DFT results

| Compound | Symmetry | Theory | Wire-grid extinction ratio at 365 nm [dB] | Wire-grid transmittance at 365 nm [%] |
|---|---|---|---|---|
| Y3Au3Sb4 | I-43d | Meep, on r2SCAN+rVV10 with the gap of HSE06 | 38.2 | 65 |